1. hydroxylated (101) face of α-cristobalite SiO2 with 4.9 OH nm⁻² present as single silanols, band of the O-H stretch of OH bonded to Hf and Si (one mode per cell) at the reacting site before the step Hf-O-H* + AlMe3 → Hf-O-AlMe2* + CH4 (earlier: HfCl4 binds at O-H and loses Cl as HCl, then H2O replaces the grafted group's Cl with OH, releasing HCl (three times)), 1.6 nm² supercell: DFT-PBEsol (remark: not checked against measurements) infrared intensity (per cell, field normal to the surface) 23 km/mol
2. Ru(chd)(CO)3 adsorbed on Al-terminated RuAl(100) precovered with 16.1 H per nm², 1.61 nm² cell, chd: 1,3-cyclohexadiene: rev-vdW-DF2 net Bader charge on the adsorbate -1.67 e, work function change on adsorption -0.70 eV, highest harmonic wavenumber of the adsorbate 3104 cm-1
3. elementary step MoO2Br* + * → MoOBr* + O* on Mo5Si3(110) with Si termination: r2SCAN+rVV10//rev-vdW-DF2 (remark: this method puts whole depositions too far uphill) reaction energy (each species adsorbed separately) -0.42 eV
4. hydroxylated α-Al2O3(0001) surface with 15.3 bridging OH groups per nm², surface O atom (bonded to H and 2 Al, and to Al of the adsorbate; donating 2 H bonds to O; 0.2 Å above the adsorbate-free surface's top heavy atom) beside intact adsorbed Al2Me6, adsorbed at a surface density of 0.73 × 10¹⁴ per cm²: PBEsol ΔSCF on r2SCAN+rVV10 geometries (remark: its lab check passed, but had no case like this; partly dissociated, with a bond stretched by over 18%) core-level O 1s binding energy (from the vacuum level of the adsorbate-free surface, calibrated to one measured line) 536.43 eV, core-level O 1s binding-energy shift (relative to the substrate's own line) 2.09 eV
5. amorphous ternary oxide containing gallium and zinc in a mole ratio of 2 to 1, Ga atom (bonded to 5 O; 3.87 Å from the defect) at an O vacancy with one H 3.0 Å away (charge -1; as H on metal; the missing O was bonded to 2 Ga and 2 Zn; the metals nearest to the vacant site are Ga at 1.1 Å, Ga at 1.7 Å, Zn at 2.5 Å, Ga at 3.2 Å and Zn at 3.4 Å): HSE06 on r2SCAN geometries (remark: such values missed their lab check; a learned potential made the glass; metals trap two of the electrons; includes a lasting rearrangement of the glass; the sign means little, as η is near 1) quadrupole coupling C_Q of ⁷¹Ga 4.9 MHz
6. amorphous In-Ga-Zn oxide (In:Ga:Zn = 1:1:2), O atom (bonded to 2 In and 2 Zn; 2.05 Å from the defect) at an O vacancy (charge +2; the missing O was bonded to 4 Zn; nearest metals Zn at 1.9 Å, Zn at 2.2 Å, Zn at 2.4 Å, Zn at 2.7 Å and Zn at 2.9 Å): DFT (r2SCAN) (remark: such values missed their lab check; a learned potential made the glass) quadrupole coupling C_Q of ¹⁷O 1.51 MHz, field-gradient asymmetry η 0.55
7. SiH3(NMe2) adsorbed on Si(111), with one F on each top Si atom, coverage 0.87 per nm², intact: HSE06-D3//r2SCAN+rVV10 (remark: not checked against measurements; an idealized termination) adsorption energy (negative if bound) -0.43 eV
8. H/W(110) at a coverage of 4.7 atoms/nm², recoil ejection of W from the surface, outward normal recoil of W (10 W-W, 2 W-H surface bonds, depth 1.11 Å below the top atom), cell area 0.85 nm², 0 K: r2SCAN molecular dynamics (remark: not checked against measurements; the free atom's calculated spin isn't the real one's) outward kinetic energy left to the W once it has escaped (estimated after a recoil of 11.54 eV) 0.33 eV, outward kinetic energy left to the W once it has escaped (estimated after a recoil of 14.71 eV) 3.82 eV
9. clean Cu(110), Al atom (in C2H6Al; bonded to 2 C, and to 5 Cu of the surface) of the adsorbed product of the step AlMe3 → AlMe2* + Me*, adsorbed at a surface density of 0.93 × 10¹⁴ per cm²: PBEsol ΔSCF on r2SCAN+rVV10 geometries (remark: its lab check passed, but had no case like this; its calibration, in a metal, may not carry over; the product may have lower forms) core-level Al 2p3/2 binding energy (from the Fermi level, calibrated to one measured line) 72.64 eV
10. the gas-phase abstraction Co(tmeda)Cl2 + OH → Co(CH3N(CH3)CH2CHN(CH3)CH3)Cl2 + H2O, tmeda: tetramethylethylenediamine: r2SCAN-D4//ωB97X-D3(BJ) (remark: the same calculation in ωB97M-V missed its lab check on transition metals' reaction enthalpies; spin-contaminated) reaction enthalpy at 298 K -126.7 kJ/mol
11. Cd adatom on a free-standing 1T-ZrS2 monolayer containing a single top-layer S vacancy: r2SCAN+rVV10 (remark: not checked against measurements; assumes that the spin changes freely) barrier to pass through the sheet from where it lands (from above) 3.17 eV, barrier to pass through the sheet from where it lands (from below) 2.20 eV
12. clean monoclinic HfO2(-111) surface, band of the antisymmetric Hf-O stretch of O bonded to four Hf (mixed with the antisymmetric Hf-O stretch of O bonded to three Hf; one mode per cell) at the reacting site after the step HfCl4 → HfCl3* + Cl*, 1.3 nm² supercell: DFT-PBEsol (remark: the product may have lower forms) mean length of the stretching bonds 2.231 Å
13. a-BN with sp² hybridization, reaction B-N + HBr → B-Br + H-N of one molecule with one B-N bond, average of 3 typical bonds: PBE0-D3(BJ) on r2SCAN+rVV10 geometries (remark: the same calculation in r2SCAN+rVV10 missed its lab check on reaction energies; the glass is a bond-switching model; many such bonds gave no path; at some sites the attacked bond doesn't fully break) reaction energy (from the free gas and the empty glass, negative if favourable) 1.30 eV
14. the reaction N2O* → N2* + O* on Ru(0001) precovered with 1.3 cod per nm², 1.59 nm² cell, cod: 1,5-cyclooctadiene: optB88-vdW//rev-vdW-DF2 (remark: not checked against measurements) reaction energy (each species adsorbed separately) -2.81 eV
15. near-interface nitrogen vacancy in a-Al2O3/a-Si3N4, 3.1 Å from interface 2 in a-Si3N4, coordinated by 3 Si: hybrid DFT (HSE06) (remark: one site in one model) net spin moment (charge state -1) 0.00 μB, shortest distance across the vacancy, Si-Si (charge state -1) 2.41 Å
16. dissociation of adsorbed MoI4 into adsorbed MoI3 and I on O-precovered Mo(110) (10.7 O atoms per nm²), 1.12 nm² surface supercell: RPBE//rev-vdW-DF2 (remark: the layer rearranges into a higher form than its reference, and a lower one may exist; it may split as it lands; the layer has a lower arrangement that the search missed; the saddle has no imaginary mode on a rigid slab) activation barrier from the adsorbed reactant 0.93 eV